Simulation summary

surface obtained by adding 3.6 H atoms per nm² to bare Al(111), recoil ejection of AlH from the surface, T = 0 K, supercell area 0.83 nm², outward normal recoil of the whole AlH species, with its Al atom 1.61 Å deeper than the topmost atom and 6 Al–Al bonds to the surface by r2SCAN molecular dynamics (remark: not checked against measurements) -> outward kinetic energy left to the AlH once it has escaped (estimated after a recoil of 3.645 eV) 0.13 eV, outward kinetic energy left to the AlH once it has escaped (estimated after a recoil of 4.735 eV) 1.33 eV